First-principles data

Calculations on substitutional Ta on the Si site at the Si-core 30° Shockley partial in the basal plane of hexagonal SiC (silicon carbide) [P6_3mc, #186] (4H polytype, Burgers vector 1/3⟨1-100⟩, line along ⟨11-20⟩, glide plane (0001), core structure: glide set, with its core atoms paired along the line, one defect per 12.3 Å of line) with DFT (r2SCAN) yield a nearest-neighbor distance of Ta in bulk, q = +1 of 2.02 Å and a Lowdin charge of Ta, bulk defect in charge state +1 of 1.27 e.